According to r²SCAN, CuMg5O6 (C2/m) (T/K = 600) has a lattice thermal conductivity (a) of 6.3 W/(m K), a lattice thermal conductivity (b) of 6.9 W/(m K) and a lattice thermal conductivity (c) of 6.3 W/(m K).